We ran r2SCAN+U+rVV10 on CoMn$_{5}$O$_{12}$ in C2/m and found that its energy above the hull (EAH) is 97 meV/atom and its volumetric mass density is 4.68 g/cm3.